V8Mn2O15F5 (space group Amm2) | PBE+U | lattice constant a 15.29 Å | lattice constant b 6.403 Å | lattice constant c 6.769 Å
ordered BaPd$_{2}$P$_{0.5}$As$_{1.5}$ (space group P4mm) | DFT-PBE | lattice constant a 4.376 Å | lattice constant c 11.69 Å | density 7.091 g/cm³ | mean distance to the nearest neighbour 2.710 Å | shortest distance from P to its first shell of neighbours 2.450 Å | longest distance from P to its first shell of neighbours 2.531 Å